First-principles data

1. B8 baria, substitutional Ti on the Ba site, 1 in every 18 substituted: DFT-r2SCAN length of lattice vector a 3.784 Å, c-axis lattice parameter 6.694 Å, doped-site bond distance d_avg, averaged over the 6 nearest neighbours 2.540 Å, ΔV_atom/V_atom 1.025 %
2. TaNbW2 in Fm-3m, (110) surface, 6.8 Å film: MS1 work function Φ 4.73 eV